According to transition-state theory on r2SCAN+rVV10, the reaction Se-Se + H2 → Se-H + H-Se of one molecule with one Se-Se bond in GeSe2 (amorphous) (bond length 2.35 Å at one typical site, Se under attack bonded to 1 Se and 1 Ge, leaving Se to 1 Se and 1 Ge, inclined 94° to the bond) (remark: not checked against measurements; a learned potential made the glass; other bonds change too; may be several orders of magnitude too high; no tunnelling or back reaction) has a log10(k/s⁻¹) at 25 °C, with the molecule already next to the bond of -17.4 and a log10 of the reaction rate per bond in s⁻¹ at 25 °C, in equilibrium with the gas at 1 bar of -20.3.
According to DFT-HSE06, Ga-site Pd in zinc-blende gallium phosphide has an emission linewidth at room temperature for hole capture by the -2 charge state of 0.26 eV.
According to r2SCAN+rVV10, the band of the symmetric C-H stretch of CH3 bonded to C (one mode per cell) at the reacting site before the step O-Ru(EtCp)* + N2H4 → O-Ru(NHNH2)* + EtCpH (earlier: Ru(EtCp)(dmpd) binds at O-H and loses dmpd as Hdmpd; dmpd = 2,4-dimethylpentadienyl) on α-cristobalite SiO2(101) with a single-silanol density of 4.9 nm⁻² (simulation cell of 1.6 nm²) has a mean length of the bonds involved in the stretch of 1.093 Å and a Cartesian force constant of the bonded pair projected onto the bond axis of 29.8 eV/Å².
According to DFT-r2SCAN, Sb in bcc Mo at the Σ = 3 symmetric tilt boundary, GB plane (111), rotation axis [1-10] (solute on the Mo site 1.9 Å away from the interface plane, boundary area of 0.69 nm² per solute atom) (remark: this method missed its lab check) has a segregation energy from substitutional solution in bulk molybdenum (negative when the solute is bound) of -0.71 eV.
At the PW6B95-D3(BJ)//ωB97X-D3(BJ) level, the protolytic cleavage of a ligand from AlH(CH3)2 by HN(CH3)2 yielding Al(N(CH3)2)(CH3)2 and H2 in the gas phase (remark: the same calculation in ωB97M-V missed its lab check on activation energies) shows an enthalpy of activation at 298 K (singlet pathway, from separated reactants) of -6.6 kJ mol⁻¹.
At the r2SCAN+rVV10 level, one Ga adatom on free-standing monolayer 1T-PtSe2 with one Pt vacancy (activated state for permeation through the membrane) shows a height above the mid-plane of the sheet of 2.66 Å, a net atomic charge of Ga from Bader analysis of 0.68 e, a Hirshfeld moment on Ga of 0.02 μ_B, a spin moment of the whole cell (N↑ − N↓) of 1 μ_B, a nearest-neighbour Ga–Se distance of 2.52 Å and an E_def of the sheet of 0.56 eV.
According to PBEsol on HSE06 geometries, a regular Si-Si bond with added 2 H (charge 0; 1.0 Å into the Si from the interface; nearest its centre are Si at 0.7 Å, H at 0.8 Å and O at 2.0 Å) in a stack of Si4O5N2-covered Si(001) (remark: atoms' shifts narrowly missed their lab check; one small model of the interface; a bond of the stack has broken) has a change in initial-state Si 2p binding energy caused by the defect at one atom 4.5 Å from its centre of -0.08 eV, a change in initial-state Si 2p binding energy caused by the defect at one atom 4.6 Å from its centre of -0.06 eV, a change in initial-state Si 2p binding energy caused by the defect at one atom 4.7 Å from its centre of 0.00 eV, a change in initial-state N 1s binding energy caused by the defect at one atom 4.8 Å from its centre of -0.11 eV, a change in initial-state Si 2p binding energy caused by the defect at one atom 5.4 Å from its centre of -0.02 eV and a change in initial-state Si 2p binding energy caused by the defect at one atom 5.5 Å from its centre of -0.02 eV.
According to r2SCAN+rVV10, the band of the skeletal bend at N bonded to two C and two Cu (mixed with the rock of CH3 bonded to N; symmetric Cu-N stretch of N bonded to two C and two Cu; one mode per cell) at the reacting site after the step SiMe3(NMe2) → SiMe3* + NMe2* on adsorbate-free Cu(100) (simulation cell of 1.0 nm²) (remark: such values missed their lab check in r2SCAN+rVV10; the product may have lower forms) has an ω_harm of 489 1/cm and a harmonic frequency ω of the deuterated analog (D for H) of 420 1/cm.
According to r2SCAN+rVV10 on rev-vdW-DF2 geometries, an ordered monolayer of the sulfonic acid C6H6O3S (R-SO3H → RSO3* + H*, R = phenyl, H* on a surface anion) on bare hexagonal La2O3(0001) (remark: this kind of calculation missed its lab check; at one density or more, includes a rearrangement of the surface) has a grafting density giving the lowest per-molecule energy (of 2.99, 3.74 and 4.99) of 3.74 molecules/nm².
At the DFT-r2SCAN level, an O atom (bonded to 1 In, 1 Ga and 1 Zn at 1.81 to 2.08 Å) in amorphous oxide with a metal composition of In:Ga:Zn = 2:3:1 (non-defective cell, melt-quench realization 7) (remark: such values missed their lab check; a learned potential made the glass) shows a NQCC C_Q for ¹⁷O of -5.21 MHz and an asymmetry parameter η of the electric field gradient tensor of 0.85.
At the DFT-r2SCAN level, substitutional Zn on an Hf site near the amorphous HfO2/amorphous InGa3Zn2O8 interface (1.0 Å deep into the amorphous HfO2 from interface 1, 5-fold coordinated by O, Fermi level at a-InGa3Zn2O8 VBM, hcp Zn and hcp Hf as references) (remark: one site in one model; not checked against measurements) shows a formation energy (q = 0) of 8.69 eV and a formation energy (q = -1) of 10.09 eV.
According to rev-vdW-DF2, an ordered monolayer of the carboxylic acid C12H22O2 (R-COOH → RCOO* + ½ H2, R = undec-10-enyl) on bare W(110) substrate (remark: not checked against measurements; a small difference, which magnifies errors; at one density or more, a carboxylate has bent over, and binds through its carbon too) has a differential reaction energy per molecule from 3.54 to 4.04 molecules/nm² (negative = favorable) of -2.1 eV and a differential reaction energy per molecule from 4.04 to 4.72 molecules/nm² (negative = favorable) of -3.3 eV.
According to BEEF-vdW on rev-vdW-DF2 geometries, an ordered monolayer of the carboxylic acid C7H6O2 (R-COOH → RCOO* + H*, R = phenyl, H* on a surface anion) on bare tetragonal SrTiO3(001), TiO2-ended (2.2 × 10¹⁴ molecules/cm², 2 per cell) (remark: not checked against measurements) has an energy change per molecule on reaction of the gas with the uncoated surface (negative if energy is released) of -2.12 eV.
At the DFT-HSE06 level, an O vacancy near the interface of a-Al2O3 on In2O3(001) in the bixbyite (Ia-3) structure (d = 5.1 Å from interface 2 into a-Al2O3, local coordination 3 × Al) (remark: one site in one model; one charge is only metastable; a nearby site is lower; a lower state of another sort isn't counted; the defect moves or rebonds away from this site; a lower structure may be missing; this method missed its lab check; includes rebonding) shows a total mass-weighted displacement, +2/0 of 12.9 amu^½ Å.
According to r2SCAN molecular dynamics, the recoil ejection of H from the surface of initially bare Si(100), with buckled dimers (p(2×2)), then modified (added H: 3.4 per nm²) (kick along the outward normal to the H atom, which has 1 H-Si bond to the surface and is outermost, 1.18 nm² cell at 0 K, one trajectory after a recoil of 3.7 eV) has a kinetic energy of H along the surface normal at t = 2.14 fs of 2.60 eV, a kinetic energy of H along the surface normal at t = 4.94 fs of 1.20 eV, a kinetic energy of H along the surface normal at t = 9.13 fs of 0.52 eV and a kinetic energy of H along the surface normal at t = 15.1 fs of 0.25 eV.
At the r2SCAN ΔSCF on r2SCAN+rVV10 geometries level, a surface Hf atom (bonded to 5 O, and to F of the adsorbate; 0.8 Å below the adsorbate-free surface's top heavy atom) beside reacted F2 (split into 2 × F (on Hf)) on bare monoclinic HfO2(001) (coverage 0.95 per nm²) (remark: its lab check passed, but had no case like this; the surface is metastable, as it has a lower form; its calibration, in a metal, may not carry over; other products may be lower; less sure for a transition metal in a compound) shows a BE(Hf 4f7/2) relative to E_vac of the surface prior to adsorption (single-line experimental calibration) of 22.08 eV.
According to DFT-r2SCAN, cleavage on the (100) plane of V (Im-3m) (remark: this method missed its lab check; r2SCAN probably overstates the clean faces' magnetism; leaves out plastic flow and lattice trapping) has a Griffith fracture toughness K_Ic (min. over crack front orientations) of 0.69 MPa m^0.5 and a highest mode-I Griffith critical stress intensity K_G among all crack-front directions of 0.71 MPa m^0.5.
At the DFT-r2SCAN level, a Ga atom (bonded to 4 O at 1.80 to 1.92 Å) in a-Ga-Zn-O (cation ratio Ga:Zn = 1:1) (non-defective cell, melt-quench realization 6) (remark: such values missed their lab check; a learned potential made the glass) shows a gallium-71 quadrupolar coupling C_Q of -14.3 MHz and an asymmetry parameter η of the electric field gradient tensor of 0.83.
At the DFT-HSE06 level, interstitial O near the interface of amorphous ZrO2 on amorphous Al2O3 (4.3 Å into the amorphous ZrO2 from interface 1, bonded to 1 O + 2 Zr at charge +2, bonded to 3 Zr at charge -2) (remark: one site in one model) shows an integrated spin density in charge state 0 of 0.00 μ_B, a length of the shortest bond formed by the O atom, with O, in the 0 charge state of 1.451 Å and an IAO-based partial atomic charge on O at total charge 0 of -0.48 e.
According to r2SCAN+rVV10, tetragonal (P4mm) KNbO3(001) sandwiched between short-circuited Au(001) electrodes (16 cation planes, NbO2-terminated bottom and KO-terminated top, fcc Au electrodes strained to the film, abrupt single-domain model, P up after spontaneous switching from P down, planes numbered from the bottom interface) (remark: not checked against measurements) has a cation ⟨q_Bader⟩ in cation layer 7 of 2.84 e, a cation ⟨q_Bader⟩ in cation layer 8 of 0.84 e, a cation ⟨q_Bader⟩ in cation layer 9 of 2.84 e, a cation ⟨q_Bader⟩ in cation layer 10 of 0.84 e, a cation ⟨q_Bader⟩ in cation layer 11 of 2.84 e and a cation ⟨q_Bader⟩ in cation layer 12 of 0.84 e.
According to DFT-HSE06, a Si atom (bonded to 1 O at 1.67 Å and 2 Si at 2.36 Å; 0.0 Å from the defect's centre; 0.5 Å into the Si from the interface) at a Si dangling bond (backed by two Si and one O) (charge 0; spin moment 1 μB; 0.5 Å into the Si from the interface) in a stack of HfO2-covered Si(001) (remark: one small model of the interface) has a ground-state intrinsic atomic orbital (IAO) charge on the silicon atom of 0.51 e.
According to ωB97M-V/SMD//B3LYP-D4, the breaking of the Si–N bond of SiF2-NH by a water molecule with the aid of H3PO4 in aqueous medium (silicon nitride modeled as the ring cluster SiF2NH(SiH2NH)3) (3 additional explicit H₂O, etchant at 1 mol L⁻¹, associative reaction path) (remark: this method missed its lab check) has a ΔE_el(separated reactants → reactant complex) of -39.8 kJ mol⁻¹, a ΔE_elec of TS1 (Si-O formation) vs. separated reactants of -30.5 kJ mol⁻¹, an electronic energy of the first intermediate (adduct) relative to the separated reactants of -48.1 kJ mol⁻¹, a ΔE(TS2, H transfer) relative to separated reactants of -37.9 kJ mol⁻¹, a ΔE_el(separated reactants → adduct IM2) of -73.5 kJ mol⁻¹ and an electronic energy of TS3 (Si–O bond formation) relative to separated reactants of -46.0 kJ mol⁻¹.
According to r2SCAN-D4//ωB97X-D3(BJ), gaseous NbI5 (name: niobium pentaiodide) (remark: not checked against measurements; this method's vertical and adiabatic electronic energies are in an impossible order, so at least one is poor) has an electron affinity E(optimized neutral) − E(optimized anion) of 3.32 eV.
According to optB88-vdW//rev-vdW-DF2, the Langmuir–Hinshelwood step CH3CH2OH* + F* → CH3CH2O* + HF* on the (0001) surface of Ru precovered with 11.8 F per nm² (A = 1.02 nm²) (remark: not checked against measurements; an adsorbed state may be short-lived) has a reaction energy for separately adsorbed reactants and products of -0.09 eV.
According to r2SCAN ΔSCF on r2SCAN+rVV10 geometries, an Al atom (bonded to C and 2 Cl, and to N of the surface) of intact adsorbed AlMeCl2 on bare TiN(100) (coverage 0.86 per nm²) (remark: its lab check passed, but had no case like this; its calibration, in a metal, may not carry over) has an Al 2p3/2 BE (vs. E_F, one-point calibration to experiment) of 74.75 eV.
According to HSE06 on r2SCAN geometries, an O atom (bonded to 3 In and 1 Zn; 2.66 Å from the defect) at an O vacancy holding one H (charge +1; as H on metal; the missing O was bonded to 4 In; nearest metals In at 2.1 Å, In at 2.3 Å, In at 2.3 Å, In at 2.5 Å and In at 3.1 Å) in amorphous oxide with a metal composition of In:Ga:Zn = 3:1:1 (remark: such values missed their lab check; a learned potential made the glass) has a NQCC C_Q for ¹⁷O of -1.23 MHz.
At the level of a mean-field microkinetic model on r2SCAN+rVV10//rev-vdW-DF2 (worse than guessing on published processes), thermal TiBr4/SiH3CH3 ALD of TiSi2 on C54-TiSi2(131) with Si/Ti termination (a < b < c setting) (doses: 10 Pa for 2 s then 100 Pa for 10 s, with 5 s purges) (remark: this model missed its lab check; saturation is unsure, as dense layers rebuild the surface; no growth of TiSi2, with solid SiC favoured; that may be false, as this functional puts deposition too far uphill) shows a net Si deposition per ALD cycle at 100 °C of 0.00 atoms/nm² and a net Ti deposition per ALD cycle at 100 °C of 0.00 atoms/nm².
According to optB86b-vdW on r2SCAN geometries, Re migration by the vacancy mechanism in IrO2 (P42/mnm) (on Ir's site, paired with a vacancy of Ir) (remark: not checked against measurements) has a solute–vacancy binding energy (positive = attractive) of 1.56 eV.
According to binary-encounter-Bethe (BEB) theory on G0W0 levels//ωB97X-D3(BJ), gaseous CrO2H(OiPr) (name: hydrido(isopropoxo)dioxochromium) (remark: not checked against measurements) has a total cross section for ionization by electron impact at 12 eV of 0.0673 Å², a total cross section for ionization by electron impact at 15 eV of 1.23 Å², a total cross section for ionization by electron impact at 20 eV of 4.61 Å², a total cross section for ionization by electron impact at 30 eV of 9.82 Å², a total cross section for ionization by electron impact at 50 eV of 14.7 Å² and a total cross section for ionization by electron impact at 70 eV of 16.2 Å².
At the r2SCAN+rVV10 on rev-vdW-DF2 geometries level, an ordered monolayer of the alkyne C8H6 (R-C≡CH → RCC* + ½ H2, R = phenyl) on bare NiAl(110) (3.46 molecules per nm², 2 per cell) (remark: this kind of calculation missed its lab check; such changes were mostly too negative) shows a work function change upon coating of -1.66 eV.
According to r2SCAN+rVV10, the band of the O-H stretch of OH bonded to two Zn (one mode per cell) at the reacting site before the step O-H* + SiH3(NiPr2) → O-SiH3* + HNiPr2 on amorphous InGaZnO4 surface carrying 6.9 × 10¹⁴ OH/cm² (simulation cell of 1.2 nm²) (remark: not checked against measurements; one small patch, and a learned potential made the glass) has an infrared intensity per cell for polarization perpendicular to the surface of 14 km/mol.
According to DFT-HSE06, Hf-site Cu in zircon-type hafnium silicate (charge 0, spin 3/2, about Cs symmetry, nucleus: Cu with 6 O at 1.98 to 2.18 Å, part of the defect and with the most spin) (remark: transition-metal guests' couplings missed their lab check; a lower, rearranged state exists; the ground state is unsure; the orbital term is left out, and may be large) has a dipolar ⁶³Cu hyperfine coupling A_dip (A∥ = A_iso + 2A_dip) of 17.8 MHz.